Within PBEsol ΔSCF on r2SCAN geometries, a substitutional Ag impurity at the Mg site in MgO (magnesium oxide) (space group Fm3̄m) (charge -1, atom: Mg with 6 O at 1.95 to 2.12 Å, 4.3 Å from the defect) (remark: such values missed their lab check, which had only other elements; the frozen core may make Mg's shifts 10 to 20% too large) is found to have a Mg 2p core-level shift relative to the perfect crystal of -0.65 eV.

The Mg–B complex (Mg_C–B_C) in C (carbon) (space group Fd3̄m) (charge -1, atom: Mg with 12 C at 1.86 to 2.58 Å and 1 B at 1.90 Å, part of the defect) was studied in PBEsol ΔSCF on r2SCAN geometries (remark: such values missed their lab check, which had only other elements; one k-point can split like atoms by about 0.3 eV; the frozen core may make Mg's shifts 10 to 20% too large), where its ΔEB(Mg 2p) relative to Mg_C (q = -2) equals 2.38 eV.

The Cu–Mg complex (Cuᵢ–Mg_Si) in alpha-quartz silica (space group P3₂21) (charge -1, atom: Mg with 4 O at 1.85 to 1.95 Å, part of the defect) was studied in PBEsol ΔSCF on r2SCAN geometries (remark: such values missed their lab check, which had only other elements; the frozen core may make Mg's shifts 10 to 20% too large), where its ΔEB(Mg 2p) relative to Mg_Si (q = -2) equals 1.44 eV.

Within r2SCAN ΔSCF, the Zn–Mg complex (Zn_In–Mg_In) in bixbyite indium oxide (charge 0, on the In site with 6 O at 2.13 to 2.23 Å, atom: Mg with 6 O at 2.04 to 2.12 Å, part of the defect) (remark: such values missed their lab check, which had only other elements; the frozen core may make Mg's shifts 10 to 20% too large) is found to have a ΔEB(Mg 2p) relative to Mg_In (q = -1) of 0.38 eV, a Mg 2p initial-state CLS vs. Mg_In (q = -1) of 0.38 eV and a final-state screening term in ΔEB(Mg 2p) relative to Mg_In(q = -1) of 0.00 eV.

Within r2SCAN ΔSCF, the H–Mg complex (Hᵢ–Mg_Ti) in tetragonal strontium titanate (space group I4/mcm) (charge -1, atom: Mg with 6 O at 1.95 to 2.08 Å and 1 H at 1.98 Å, part of the defect) (remark: such values missed their lab check, which had only other elements; the frozen core may make Mg's shifts 10 to 20% too large) is found to have a ΔEB(Mg 2p) relative to Mg_Ti (q = -2) of 0.18 eV, a Mg 2p initial-state CLS vs. Mg_Ti (q = -2) of 0.19 eV and a final-state screening term in ΔEB(Mg 2p) relative to Mg_Ti(q = -2) of -0.01 eV.

The vacancy–Mg complex (V_As–Mg_Ga) in zinc-blende gallium arsenide (space group F4̄3m) (charge 0, atom: Mg with 3 As at 2.60 to 2.64 Å and 1 Ga at 3.15 Å, part of the defect) was studied in HSE06 ΔSCF on r2SCAN geometries (remark: such values missed their lab check, which had only other elements; one k-point can split like atoms by about 0.3 eV; the frozen core may make Mg's shifts 10 to 20% too large), where its ΔEB(Mg 2p) relative to Mg_Ga (q = -1) equals 1.09 eV.

Within r2SCAN ΔSCF, Mg on In's site next to a vacancy of P in zinc-blende InP (space group F-43m) (charge +2, atom: Mg with 3 P at 2.44 Å, part of the defect) (remark: such values missed their lab check, which had only other elements; one k-point can split like atoms by about 0.3 eV; the frozen core may make Mg's shifts 10 to 20% too large) is found to have a ΔEB(Mg 2p) relative to Mg_In (q = -1) of 1.33 eV, a Mg 2p initial-state CLS vs. Mg_In (q = -1) of 1.30 eV and a final-state screening term in ΔEB(Mg 2p) relative to Mg_In(q = -1) of 0.03 eV.

Within PBEsol ΔSCF on r2SCAN geometries, the Y–Mg complex (Y_Hf–Mg_Hf) in HfZrO₄ (HZO) (space group Pc) (polar orthorhombic phase, Hf and Zr in alternate (001) planes, charge -1, atom: Mg with 7 O at 1.98 to 2.38 Å, part of the defect) (remark: such values missed their lab check, which had only other elements; the frozen core may make Mg's shifts 10 to 20% too large) is found to have a ΔEB(Mg 2p) relative to Mg_Hf (q = -2) of 0.05 eV.